Relaxed structures from a DFT study of MgCp2 adsorbed on bare β-Ga2O3(010)

They can include metastable forms and reference structures, such as a clean host or a free molecule. Learned potentials proposed many of the starting structures, and made any amorphous part.

A slab (10 C, 48 Ga, 10 H, 1 Mg and 72 O atoms), relaxed in r2SCAN+rVV10 with the first 40 atoms held:
141
Lattice="11.595 0 0 -2.9132 11.8541 0 0 0 29" pbc="T T F"
O 1.456 0.069 5.014
O 7.253 0.069 5.014
O 1.499 3.641 5.036
O 7.296 3.641 5.036
O 4.134 3.983 5
O 9.931 3.983 5
O -1.263 7.878 5.001
O 4.535 7.878 5.001
O 1.372 8.219 5.035
O 7.17 8.219 5.035
O 1.415 11.791 5.014
O 7.213 11.791 5.014
Ga 1.415 1.8 5.404
Ga 7.213 1.8 5.404
Ga -0.049 4.481 5.366
Ga 5.748 4.481 5.366
Ga 2.92 7.38 5.366
Ga 8.718 7.38 5.366
Ga 1.456 10.06 5.404
Ga 7.253 10.06 5.404
Ga 4.34 0.983 6.488
Ga 10.137 0.983 6.488
Ga 3.006 4.064 6.47
Ga 8.803 4.064 6.47
Ga -0.135 7.796 6.471
Ga 5.663 7.796 6.471
Ga -1.469 10.877 6.488
Ga 4.329 10.877 6.488
O 0.099 5.854 6.574
O 5.896 5.854 6.574
O 2.772 6.006 6.574
O 8.57 6.006 6.574
O 0.068 2.008 6.723
O 5.866 2.008 6.723
O 2.818 2.07 6.684
O 8.616 2.07 6.684
O 0.053 9.79 6.684
O 5.85 9.79 6.684
O 2.803 9.852 6.723
O 8.6 9.852 6.723
O 9.997 4.123 8.045
O -1.311 7.764 8.035
O 4.311 0.005 8.091
O 1.558 3.893 8.141
O 7.376 3.894 8.084
O 4.192 4.082 8.052
O 4.472 7.772 8.098
O 7.087 7.973 8.148
O -1.439 11.843 8.121
O 4.389 11.824 8.121
O 7.171 11.838 8.076
Ga 1.332 1.896 8.242
Ga 7.131 1.891 8.213
Ga 5.821 4.913 8.17
Ga 0.024 4.955 8.214
Ga 2.862 6.892 8.226
Ga 8.652 6.954 8.182
O 1.338 7.979 8.164
Ga 7.346 9.938 8.209
Ga 1.577 9.957 8.294
Ga 3.016 3.96 9.539
Ga 8.821 4.078 9.517
Ga -0.161 7.882 9.526
Ga 4.311 1.04 9.587
Ga 10.069 1.011 9.578
O 2.759 2.061 9.586
O 8.579 2.109 9.593
Ga 5.63 7.81 9.61
O 0.11 9.801 9.632
O 8.625 9.901 9.648
O 0.056 1.928 9.673
O 5.915 1.945 9.689
O 5.804 5.893 9.703
O 0.11 5.977 9.729
O 8.581 5.981 9.71
O 5.942 9.755 9.711
Ga 4.388 10.826 9.681
Ga -1.389 10.876 9.685
O 2.851 5.869 9.762
O 2.747 10.038 9.813
O 7.321 3.876 11.018
O 10.066 4.057 11.025
O -1.4 7.932 11.04
O 7.469 0.087 11.115
O 4.222 3.707 11.116
Ga 7.51 9.957 11.129
O 7.171 11.837 11.1
O 4.195 0.161 11.23
Ga 7.202 1.957 11.162
Ga 5.726 4.801 11.204
O 4.488 7.811 11.183
O 1.481 8.113 11.25
O 1.462 0.018 11.284
O 1.412 3.74 11.321
Ga 2.881 6.898 11.349
Ga 8.679 6.915 11.33
O 7.123 8.022 11.34
Ga 0.866 1.863 11.366
Ga 0.002 5.032 11.357
Ga 1.72 10.085 11.503
Ga 8.736 4.148 12.347
Ga 4.37 1.54 12.436
Ga -0.054 7.874 12.355
Ga 2.901 4.072 12.493
O 8.559 2.346 12.612
Ga 5.699 7.358 12.557
Ga 9.812 1.008 12.662
O 0.02 9.707 12.671
O 6.122 1.509 12.822
O 5.812 5.604 12.779
O 2.9 5.818 12.791
O 8.665 5.867 12.804
O 0.019 6.137 12.788
O 8.388 10.046 12.798
Ga -1.495 10.81 12.84
O -0.161 1.763 12.858
O 2.932 10.267 12.9
Ga 4.097 11.619 12.893
O 3.022 2.391 13.213
H 5.374 9.461 13.581
O 5.852 11.618 13.654
C 5.554 8.539 14.143
Mg 7.251 10.407 14.352
H 7.795 8.121 14.468
H 2.348 0.482 14.552
H 3.432 8.354 14.795
C -1.323 11.578 14.762
C 6.804 8.24 14.902
C 4.469 8.159 15.025
H -0.11 1.146 15.073
C 0.32 0.182 15.302
H -0.127 9.756 15.33
C -1.023 10.34 15.477
C 6.413 7.626 16.074
C 4.994 7.596 16.159
C 8.543 11.086 16.2
C -2.081 10.023 16.285
H 7.091 7.163 16.778
H 7.657 11.18 16.822
H -2.182 9.134 16.891
H 4.428 7.185 16.982

A slab (48 Ga and 72 O atoms), relaxed in r2SCAN+rVV10 with the first 40 atoms held:
120
Lattice="11.595 0 0 -2.9132 11.8541 0 0 0 25" pbc="T T F"
O 1.456 0.069 5.014
O 7.253 0.069 5.014
O 1.499 3.641 5.036
O 7.296 3.641 5.036
O 4.134 3.983 5
O 9.931 3.983 5
O -1.263 7.878 5.001
O 4.535 7.878 5.001
O 1.372 8.219 5.035
O 7.17 8.219 5.035
O 1.415 11.791 5.014
O 7.213 11.791 5.014
Ga 1.415 1.8 5.404
Ga 7.213 1.8 5.404
Ga -0.049 4.481 5.366
Ga 5.748 4.481 5.366
Ga 2.92 7.38 5.366
Ga 8.718 7.38 5.366
Ga 1.456 10.06 5.404
Ga 7.253 10.06 5.404
Ga 4.34 0.983 6.488
Ga 10.137 0.983 6.488
Ga 3.006 4.064 6.47
Ga 8.803 4.064 6.47
Ga -0.135 7.796 6.471
Ga 5.663 7.796 6.471
Ga -1.469 10.877 6.488
Ga 4.329 10.877 6.488
O 0.099 5.854 6.574
O 5.896 5.854 6.574
O 2.772 6.006 6.574
O 8.57 6.006 6.574
O 0.068 2.008 6.723
O 5.866 2.008 6.723
O 2.818 2.07 6.684
O 8.616 2.07 6.684
O 0.053 9.79 6.684
O 5.85 9.79 6.684
O 2.803 9.852 6.723
O 8.6 9.852 6.723
O 4.199 4.112 8.046
O -1.313 7.76 8.049
O 1.476 0.004 8.089
O 7.371 3.906 8.104
O 9.989 4.128 8.051
O 4.448 7.761 8.076
O 7.077 7.959 8.133
O 4.386 11.824 8.111
O 7.171 11.846 8.091
O 1.4 11.852 8.094
Ga 7.121 1.892 8.231
O 1.553 3.9 8.153
Ga 5.826 4.935 8.189
Ga 0.015 4.958 8.216
Ga 2.835 6.885 8.223
Ga 8.652 6.945 8.188
O 1.319 7.968 8.15
Ga 7.345 9.948 8.211
Ga 1.32 1.908 8.269
Ga 1.572 9.951 8.276
Ga 3.036 3.961 9.527
Ga 8.816 4.066 9.531
Ga 5.611 7.823 9.538
Ga -0.155 7.868 9.541
Ga 4.318 1.04 9.594
Ga 10.055 1.006 9.62
O 2.783 2.071 9.559
O 8.569 2.106 9.593
O 0.109 9.784 9.631
O 8.616 9.882 9.642
Ga -1.398 10.857 9.602
O 0.067 1.886 9.721
O 5.912 1.949 9.706
O 0.109 5.968 9.742
O 8.591 5.984 9.727
O 5.94 9.726 9.702
Ga 4.39 10.815 9.657
O 2.851 5.883 9.767
O 5.804 5.912 9.75
O 2.777 9.954 9.758
O 10.064 4.044 11.02
O 7.404 0.039 11.092
O 4.2 3.76 11.094
O 7.31 3.844 11.069
O -1.356 7.95 11.091
O 7.143 11.822 11.123
O 4.197 0.078 11.196
Ga 7.213 1.901 11.213
Ga 5.731 4.755 11.24
O 4.478 7.854 11.209
Ga 7.505 9.991 11.163
O -1.407 11.826 11.214
O 1.481 8.094 11.264
O 1.363 3.678 11.366
Ga 0.007 4.996 11.36
Ga 2.874 6.863 11.378
Ga 8.759 6.882 11.363
O 7.18 8.015 11.354
Ga 1.799 10.047 11.444
Ga 0.811 1.796 11.463
Ga 5.806 7.287 12.319
Ga 8.765 4.068 12.378
Ga -0.004 7.83 12.426
Ga 4.361 1.365 12.501
Ga 2.878 3.996 12.479
Ga -1.51 10.499 12.491
O 8.617 2.268 12.589
O 8.454 9.924 12.747
Ga 9.802 0.81 12.848
O 6.107 1.453 12.832
O 5.777 5.63 12.841
O 2.893 5.751 12.784
O 8.636 5.803 12.796
O 0.013 6.089 12.798
O 0.041 9.653 12.824
O 2.9 10.209 12.877
Ga 4.12 11.512 12.918
O -0.144 1.551 12.969
O 2.972 2.277 13.107
O 5.753 11.503 13.66
